First-principles data

Calculations on ZrTaC (C2/m, no. 12) with r2SCAN yield an average DOS within approximately ±0.2 eV of the Fermi level of 0.597 states/eV per atom.

With LDA, we obtain for a (10$\bar{1}$0)-oriented surface of ScPt$_3$Al$_2$ (P6$_3$/mmc, no. 194) (t$_{film}$ = 11.1 Å) an average DOS within approximately ±0.2 eV of the Fermi level of 0.540 states/eV per atom.

With r2SCAN+rVV10, we obtain for the (001) surface of Pt2NiCu3 (I41/amd) (22.0 Å film) an average DOS within approximately ±0.2 eV of the Fermi level of 0.858 states/eV per atom.

With PBEsol, we obtain for a (100)-oriented surface of Co$_2$Al (Cmmm, no. 65) (t$_{film}$ = 8.0 Å) an average DOS within approximately ±0.2 eV of the Fermi level of 1.085 states/eV per atom, a spin polarisation in the vicinity of the Fermi level of -56.00 % and a largest local magnetic moment (spin contribution) of 1.783 μ_B.

With HSE06, we obtain for MoPt2-type WPt$_2$ an average DOS within approximately ±0.2 eV of the Fermi level of 0.443 states/eV per atom and a Fermi-surface average of v$_F$ of 6.761 10⁵ m/s.

With LDA, we obtain for a thin film exposing the (110) face of TiV$_5$ (parent-cubic {211} orientation, thickness of about 14 Å, with replacement of the outermost vanadium by chromium) an average DOS within approximately ±0.2 eV of the Fermi level of 1.499 states/eV per atom.

Calculations on a (100)-oriented surface of PuOs$_2$Si$_2$ (I4/mmm, no. 139) (t$_{film}$ = 4.1 Å) with PBEsol+SOC yield an average DOS within approximately ±0.2 eV of the Fermi level of 1.780 states/eV per atom, a largest local magnetic moment (spin contribution) of 4.509 μ_B and a largest single-atom μ$_{orb}$ (magnitude) of 2.613 μ_B.

Calculations on a (100)-oriented surface of MoGeSi (P4/nmm, no. 129) (t$_{film}$ = 8.5 Å) with PBEsol yield an average DOS within approximately ±0.2 eV of the Fermi level of 0.511 states/eV per atom.

With HSE06, we obtain for a (100)-oriented surface of YScAg$_4$ (Cmmm, no. 65) (t$_{film}$ = 5.1 Å) an average DOS within approximately ±0.2 eV of the Fermi level of 0.624 states/eV per atom.

With r2SCAN, we obtain for a (110)-oriented surface of Zr$_5$TiZn$_4$ (P4/mmm, no. 123) (t$_{film}$ = 9.2 Å) an average DOS within approximately ±0.2 eV of the Fermi level of 0.845 states/eV per atom.

Calculations on a (10$\bar{1}$0)-oriented surface of Y$_6$AlSb$_2$ (P$\bar{6}$2m, no. 189) (t$_{film}$ = 7.1 Å) with HSE06 yield an average DOS within approximately ±0.2 eV of the Fermi level of 0.724 states/eV per atom.

With LDA, we obtain for a 2D slab of MoVTe$_4$ (Cm, no. 8) (layer count 2) an average DOS within approximately ±0.2 eV of the Fermi level of 0.521 states/eV per atom.

Calculations on a (10$\bar{1}$0)-oriented surface of Ta$_2$IrAl$_3$ (P6$_3$/mmc, no. 194) (t$_{film}$ = 13.3 Å) with r2SCAN+D3(BJ)-ATM+SOC yield an average DOS within approximately ±0.2 eV of the Fermi level of 0.469 states/eV per atom.

Calculations on Ti$_6$In$_2$O (P$\bar{3}$m1, no. 164) with LDA yield an average DOS within approximately ±0.2 eV of the Fermi level of 1.128 states/eV per atom.

Calculations on a (001)-oriented surface of ZrTa$_2$C$_3$ (I4/mmm, no. 139) (t$_{film}$ = 20.3 Å) with LDA yield an average DOS within approximately ±0.2 eV of the Fermi level of 0.355 states/eV per atom.

With HSE12s, we obtain for a (100)-oriented surface of SrZn$_2$AlSi (I4mm, no. 107) (t$_{film}$ = 6.4 Å) (remark: doubtful) an average DOS within approximately ±0.2 eV of the Fermi level of 0.406 states/eV per atom.

Calculations on a thin film exposing the (110) face of W$_3$GeSi$_5$ (ca. 9 Å thick, outermost germanium exchanged for platinum) with r2SCAN yield an average DOS within approximately ±0.2 eV of the Fermi level of 0.429 states/eV per atom.

Calculations on a thin film exposing the (10$\bar{1}$0) face of MoVC$_2$ (thickness ≈ 10 Å) with HISS yield an average DOS within approximately ±0.2 eV of the Fermi level of 0.390 states/eV per atom.

With LDA, we obtain for a (110)-oriented surface of Sc$_4$ZrRu$_5$ (P4/mmm, no. 123) (t$_{film}$ = 6.8 Å) an average DOS within approximately ±0.2 eV of the Fermi level of 1.208 states/eV per atom.

Calculations on rock-salt TmSb with PBEsol+U+SOC yield an average DOS within approximately ±0.2 eV of the Fermi level of 1.507 states/eV per atom, a largest local magnetic moment (spin contribution) of 1.668 μ_B and a largest single-atom μ$_{orb}$ (magnitude) of 2.838 μ_B.

With PBEsol, we obtain for a (001)-oriented surface of CoNi$_2$Sn$_4$ (C2/m, no. 12) (t$_{film}$ = 5.0 Å) (remark: doubtful) an average DOS within approximately ±0.2 eV of the Fermi level of 0.727 states/eV per atom.

Calculations on Cu$_2$Si (P$\bar{6}$2m, no. 189) with r2SCAN yield an average DOS within approximately ±0.2 eV of the Fermi level of 0.222 states/eV per atom.

Calculations on a thin film exposing the (001) face of Co$_2$Pt (ca. 11 Å thick, outermost cobalt exchanged for iron) with WC yield an average DOS within approximately ±0.2 eV of the Fermi level of 1.014 states/eV per atom and a largest local magnetic moment (spin contribution) of 3.088 μ_B.

Calculations on a thin film exposing the (001) face of Ir$_2$NiGe$_4$ (approximately 11 Å thick, indexed in the ordered unit cell, with Co on the outermost Ir sites) with PBEsol yield an average DOS within approximately ±0.2 eV of the Fermi level of 0.573 states/eV per atom.